First-principles data

4H hexagonal NdGaO3, stress-free, space group P31c; r2SCAN+rVV10 (remark: not checked against measurements; the 4H hexagonal cell's phonons weren't tested); mean bond length of Nd 2.460 Å; effective coordination number of Nd 6.3; mean bond length of Ga 1.970 Å; effective coordination number of Ga 5.9